{"formula": "2H-lead iodide", "sg": "#164", "xc": "r²SCAN+rVV10", "magnetization M [μB per atom]": 0.00}